* the reaction WCp2* → W(cyclo[CCHCHCHCH])(Cp)* + H* on W(110): r2SCAN+rVV10//rev-vdW-DF2 (remark: this method puts whole depositions too far uphill) ΔrE for separately adsorbed species -0.80 eV
* surface reaction AlFI_ads → AlI_ads + F_ads on RhAl(110), Al/Rh termination: RPBE//rev-vdW-DF2 (remark: this method puts whole depositions too far uphill; a pose with a barely broken bond is lower) ΔrE for separately adsorbed species 0.59 eV
* fluorinated monoclinic ZrO2(-111), with 18.0 F per nm², etch step *ZrF4 + *O + HF(g) + H2O(g) → *ZrF4-F + *O-H + H2O(g) (HF splitting its H-F bond over ZrF4 and O, with H2O as the proton's relay), at a site with one Zr that starts bonded to O at 1.97, O at 1.99, O at 2.24, F at 2.02, F at 2.07, F at 2.16 and F at 2.36 Å, 1.33 nm² cell: rev-vdW-DF2//r2SCAN+rVV10 (remark: not checked against measurements; the surface is metastable, as it has a lower form) reaction energy ΔEr (free reactants → free products) 0.55 eV
* Rh(CH2CHCH2)(CO)2(a) → Rh(CH2CHCH2)(CO)(a) + CO(a) on the rhodium (111) surface: optB88-vdW//rev-vdW-DF2 (remark: this method puts whole depositions too far uphill) ΔrE for separately adsorbed species -0.07 eV